Calculated properties

Crystal, Symmetry, Case, Functional, Density of states within about 0.4 eV of the Fermi level [states/eV per atom]
Cu2Al3, P-3m1, "Cd substituting for Cu, 1 in 12", r²SCAN-L, 0.280